Calculated properties

Compound & Symmetry & System & Theory & Remark & Result \\
\hline
TiAl & P4/mmm & O trapped at a vacancy of Al, O next to 1 Al and 4 Ti, one Ti atom moved from its own site to a site of Al & r2SCAN & run without spin, though r2SCAN would give the crystal moments & net Bader charge of oxygen -1.56 e; O Bader volume 12.0 Å3 \\
dehydrated amorphous SiO$_{2}$ surface exposing strained silicon atoms and bearing 1.4 free OH groups per square nanometer & - & O atom (in C5HF6O2; bonded to C, and to Si of the surface) of reacted hexafluoroacetylacetone (enol) (split into C5HF6O2 (on Si) and H (on O)), surface coverage 0.69 nm⁻² & r2SCAN on r2SCAN+rVV10 geometries & one small patch, and a learned potential made the glass; the surface is metastable, as it has a lower form; other products may be lower & Bader atomic charge q(O) in the electronic ground state -1.38 e; Bader charge of O with the core hole (hole charge included) -0.79 e; change in adsorbate Bader electron population from the ground state to the core-hole state (overestimates electron transfer) 0.13 \\
p(2×2) asymmetric-dimer reconstruction of clean Ge(100) & - & O atom (in C5MoO5; bonded to C; one of 5 alike) of reacted Mo(CO)6 (split into C5MoO5 (on Ge) and CO (on Ge)), surface coverage 0.78 nm⁻² & r2SCAN on r2SCAN+rVV10 geometries & other products may be lower; less sure, as electrons probably drifted into a level that the hole pulls down & Bader charge of O with the core hole (hole charge included) -0.72 e; change in adsorbate Bader electron population from the ground state to the core-hole state (overestimates electron transfer) 0.41 \\
monoclinic InGaZnO$_{4}$ & P2/m & (F$_\text{i}$–F$_\text{i}$) defect complex, Ga and Zn in ordered rows, defect charge 0, O site: O–Ga 1.89–1.90 Å (×2), O–Zn 1.99–2.34 Å (×2) & r2SCAN & - & Bader charge of one O atom 2.9 Å from the defect center -0.73 e; Bader charge of one O atom 3.0 Å from the defect center -1.29 e; mean QTAIM charge q(O) of 2 atoms 3.1 Å from the centre of the defect -1.29 e; Bader charge of one O atom 3.2 Å from the defect center -1.29 e; Bader charge of one In atom 3.4 Å from the defect center 1.95 e; Bader charge of one Zn atom 3.5 Å from the defect center 1.37 e \\
clean TiN(100) & - & O atom (bonded to H and C, and to Ti of the surface) of intact adsorbed tBuCOOH, surface coverage 0.86 nm⁻² & r2SCAN on r2SCAN+rVV10 geometries & at best metastable, as a reacted form is lower & Bader atomic charge q(O) in the electronic ground state -1.16 e; Bader charge of O with the core hole (hole charge included) -1.02 e; change in adsorbate Bader electron population from the ground state to the core-hole state (overestimates electron transfer) 0.55 \\
a-HfO$_{2}$ (6.7 OH/nm²) & - & surface O atom (bonded to H and Hf, and to Hf of the adsorbate; 1.5 Å below the adsorbate-free surface's top heavy atom) beside the adsorbed product of the step O-H* + HfCl4 → O-HfCl3* + HCl, surface coverage 0.84 nm⁻² & r2SCAN on r2SCAN+rVV10 geometries & one small patch, and a learned potential made the glass; the product may have lower forms & Bader atomic charge q(O) in the electronic ground state -1.35 e; Bader charge of O with the core hole (hole charge included) -0.84 e \\
C-type Y$_{2}$O$_{3}$ & - & Zr$_\text{Y}$, Y site (6 × O, 2.25–2.33 Å), q = +1 & r2SCAN & - & mean QTAIM charge q(O) of 4 atoms 2.1 Å from the centre of the defect -1.44 e; mean QTAIM charge q(O) of 2 atoms 2.2 Å from the centre of the defect -1.44 e; mean QTAIM charge q(Y) of 6 atoms 3.5 Å from the centre of the defect 2.20 e; mean QTAIM charge q(O) of 2 atoms 4.0 Å from the centre of the defect -1.47 e; Bader charge of one Y atom 4.0 Å from the defect center 2.21 e \\
monoclinic Ga$_{2}$O$_{3}$ & C2/m & β-Ga2O3 structure, b < c < a, β = 104° & r2SCAN & - & Bader charge of O (on the site beside 4 Ga) -1.31 e; Bader charge of Ga (on the site beside 6 O) 2.00 e; Bader charge of O (on the site beside 3 Ga) -1.30 e; Bader charge of Ga (on the site beside 4 O) 1.91 e \\
clean MgO(100) & - & surface O atom (bonded to H and 5 Mg; donating 2 H bonds to O; 0.1 Å above the adsorbate-free surface's top heavy atom) beside reacted acetic acid (split into C2H3O2 (on Mg) and H (on O)), surface coverage 0.71 nm⁻² & r2SCAN on r2SCAN+rVV10 geometries & other products may be lower & Bader atomic charge q(O) in the electronic ground state -1.58 e; Bader charge of O with the core hole (hole charge included) -0.95 e \\
bixbyite In$_{2}$O$_{3}$ & - & (V$_\text{O}$–Mg$_\text{In}$) defect complex, In site (6 × O, 2.13–2.23 Å), q = +1 & r2SCAN & - & Bader charge of one O atom 2.0 Å from the defect center -1.34 e; Bader charge of one O atom 2.1 Å from the defect center -1.37 e; Bader charge of one O atom 2.5 Å from the defect center -1.33 e; Bader charge of one O atom 2.7 Å from the defect center -1.33 e; Bader charge of one In atom 2.8 Å from the defect center 1.86 e; Bader charge of one O atom 3.2 Å from the defect center -1.34 e \\
monoclinic ordered Hf$_{0.5}$Zr$_{0.5}$O$_{2}$ & Pc & (Si$_\text{Hf}$–Si$_\text{Hf}$) defect complex, ferroelectric orthorhombic phase with alternating (001) planes of Hf and Zr, q = 0 & r2SCAN & - & Bader charge of one O atom 1.1 Å from the defect center -1.43 e; Bader charge of one O atom 1.7 Å from the defect center -1.43 e; Bader charge of one O atom 2.1 Å from the defect center -1.45 e; Bader charge of one O atom 2.4 Å from the defect center -1.40 e; mean QTAIM charge q(O) of 3 atoms 2.7 Å from the centre of the defect -1.47 e; Bader charge of one O atom 2.9 Å from the defect center -1.32 e \\
alpha-Al$_{2}$O$_{3}$ & - & (V$_\text{O}$–Ga$_\text{Al}$) defect complex, in the q = +2 charge state & r2SCAN & - & mean QTAIM charge q(O) of 4 atoms 2.0 Å from the centre of the defect -1.58 e; Bader charge of one Al atom 2.3 Å from the defect center 2.50 e; Bader charge of one Al atom 2.5 Å from the defect center 2.49 e; Bader charge of one O atom 2.8 Å from the defect center -1.68 e; Bader charge of one O atom 2.9 Å from the defect center -1.55 e; Bader charge of one Al atom 3.0 Å from the defect center 2.49 e \\
an extra O atom in amorphous WN & - & in one cell, at the most stable site, with nearby atoms W 1.98, W 2.07, W 2.14 Å away & r2SCAN & a learned potential made the glass & QTAIM charge on O -1.11 e; estimated oxygen partial volume v_O 3.3 Å3; maximum host-atom displacement (W atom) 1.07 angstrom \\
cubic W & Pm$\bar{3}$n & O$_\text{i}$, most favorable position, O 5-fold coordinated by W & r2SCAN & - & net Bader charge of oxygen -1.29 e; O Bader volume 7.5 Å3 \\
clean p(2×2)-reconstructed Si$_{0.5}$Ge$_{0.5}$(100) surface with asymmetric dimers & - & O atom (bonded to H and C) of intact adsorbed acetic acid, surface coverage 0.82 nm⁻² & r2SCAN on r2SCAN+rVV10 geometries & one random arrangement of the alloy; less sure, as electrons probably drifted into a level that the hole pulls down & Bader charge of O with the core hole (hole charge included) -0.74 e; change in adsorbate Bader electron population from the ground state to the core-hole state (overestimates electron transfer) 0.52 \\
TaN(100) (cubic, clean, distorted) & - & O atom (in C5H7O; bonded to C, and to Ta of the surface) of reacted acetylacetone (enol) (split into C5H7O (on Ta) and OH (on Ta)), surface coverage 0.65 nm⁻² & r2SCAN on r2SCAN+rVV10 geometries & the thin slab distorts; the surface is metastable, as it has a lower form; other products may be lower & Bader atomic charge q(O) in the electronic ground state -1.24 e; Bader charge of O with the core hole (hole charge included) -0.77 e; change in adsorbate Bader electron population from the ground state to the core-hole state (overestimates electron transfer) 0.80 \\
Ru(0001) (clean surface) & - & O atom (in C8H8O2Ru; bonded to C, and to Ru of the surface; one of 2 alike) of reacted tricarbonyl(1,3-cyclohexadiene)ruthenium (split into C8H8O2Ru (on Ru) and CO (on Ru)), surface coverage 0.99 nm⁻² & r2SCAN on r2SCAN+rVV10 geometries & other products may be lower & Bader atomic charge q(O) in the electronic ground state -1.14 e; Bader charge of O with the core hole (hole charge included) -0.76 e; change in adsorbate Bader electron population from the ground state to the core-hole state (overestimates electron transfer) 0.85 \\
amorphous SiO2 between Pt(111) electrodes & - & O atom (bonded to 2 Si at 1.61 to 1.62 Å with an angle of 169°; 4.9 Å into the amorphous SiO2 from the electrode's outer plane) in a stack & r2SCAN & one small model of the interface; the stack has a lower, rebuilt form & net atomic charge of O from Bader analysis of the ground state -1.69 e; electron gain on the core-hole atom in bands within about 1 eV of the Fermi level 0.00 \\
Rh(111) (clean surface) & - & O atom (bonded to C and Si, and to Rh of the surface) of intact adsorbed SiMe3(OMe), surface coverage 1.01 nm⁻² & r2SCAN on r2SCAN+rVV10 geometries & - & Bader atomic charge q(O) in the electronic ground state -1.34 e; Bader charge of O with the core hole (hole charge included) -0.81 e; change in adsorbate Bader electron population from the ground state to the core-hole state (overestimates electron transfer) 0.35 \\
monoclinic ZrO$_{2}$ & P2$_{1}$/c & (V$_\text{O}$–C$_\text{O}$) defect complex, charge -2, on the O site with 4 Zr at 2.15 to 2.27 Å, atom: O with 3 Zr at 2.00 to 2.18 Å, 2.6 Å from the defect & r2SCAN & - & ground-state q$_{Bader}$(O) -1.29 e; Bader charge difference Δq of O (defective minus pristine crystal) 0.01 e \\
m-phase HfO$_{2}$(001) contacted on both sides by TaC(001) & - & O atom (bonded to 4 Hf at 2.07 to 2.36 Å; 5.0 Å into the monoclinic HfO2(001) from the electrode's outer plane) in a stack & r2SCAN & one small model of the interface & net atomic charge of O from Bader analysis of the ground state -1.39 e; electron gain on the core-hole atom in bands within about 1 eV of the Fermi level 0.00 \\
gaseous methoxo(methyl)bis(methylcyclopentadienyl)zirconium (Zr(MeCp)2Me(OMe)) & - & O atom (bonded to C and Zr), in the isolated-molecule limit & r2SCAN on r2SCAN+rVV10 geometries & - & Bader atomic charge q(O) in the electronic ground state -1.23 e; Bader charge of O with the core hole (hole charge included) -0.72 e \\
clean RuAl(110) & - & O atom (in C8H10O2Ru; bonded to C, and to Ru of the surface; one of 2 alike) of reacted tricarbonyl(2,3-dimethylbutadiene)ruthenium (split into C8H10O2Ru (on Al and Ru) and CO (on Ru)), surface coverage 1.00 nm⁻² & r2SCAN on r2SCAN+rVV10 geometries & other products may be lower & Bader atomic charge q(O) in the electronic ground state -1.13 e; Bader charge of O with the core hole (hole charge included) -0.76 e; change in adsorbate Bader electron population from the ground state to the core-hole state (overestimates electron transfer) 0.87 \\
tetragonal SrTiO$_{3}$ & I4/mcm & Mg$_\text{Ti}$, in the q = -2 charge state & r2SCAN & - & mean QTAIM charge q(O) of 6 atoms 2.0 Å from the centre of the defect -1.33 e; mean QTAIM charge q(Sr) of 3 atoms 3.3 Å from the centre of the defect 1.62 e; mean QTAIM charge q(Sr) of 5 atoms 3.4 Å from the centre of the defect 1.62 e; Bader charge of one Ti atom 3.8 Å from the defect center 2.27 e; mean QTAIM charge q(Ti) of 2 atoms 3.9 Å from the centre of the defect 2.27 e \\